When hexagonal ZrNb$_2$N$_2$ (space group P6$_3$/mmc, #194) is calculated with DFT-PBEsol, the calculated band gap is 0.00 eV.